DFT results

* Nb5WMo4 (space group P4/mmm): DFT (r2SCAN) electrons per atom (filled shells, Nb 4d) 4.2, band centre from the Fermi level (filled shells, Nb 4d) -2.11 eV, electrons per atom (filled shells, W 5d) 4.9, band centre from the Fermi level (filled shells, W 5d) -2.08 eV, electrons per atom (filled shells, Mo 4d) 5.3, band centre from the Fermi level (filled shells, Mo 4d) -1.99 eV
* USc2Mg3N6 (space group C2/m): DFT (r2SCAN) distance to the next valence band 0.14 eV
* Sn2Cu4Y3Si2 (space group Immm): DFT (r2SCAN) electrons per atom (filled shells, Y 4d) 2.2, band centre from the Fermi level (filled shells, Y 4d) -2.57 eV, electrons per atom (filled shells, Cu 3d) 9.7, band centre from the Fermi level (filled shells, Cu 3d) -3.39 eV, electrons per atom (filled shells, Sn 5s) 1.4, band centre from the Fermi level (filled shells, Sn 5s) -7.91 eV
* NaTbSi2O6 (space group P21/c): DFT (r2SCAN) density 4.15 g/cm³